DFT-r2SCAN run on orthorhombic Ta₃N₅, Cu at the Ta position, 8f site, 6-fold N coordination, ⟨d⟩ = 2.09 Å (remark: this charge state isn't settled) finished: net atomic charge of Cu from Bader analysis, defect charge state -2 = 1.17 e